Compound; Symmetry; System; Functional; Result
NbCuO3F; P-1; -; r2SCAN+U; "G-modulus 51 GPa; E-modulus 131 GPa"
Y16BC7S8; P-1; -; HSE06; "calculated density 4.83 g cm⁻³; energy relative to the most stable decomposition products 40 meV per atom"
ordered Sr0.5Ca0.5Al2O4; P21; (0 1 0) slab; r²SCAN; surface energy 1.52 J/m²
GeSb2Se4; R3m; -; r2SCAN+rVV10; formation energy -0.23 eV atom⁻¹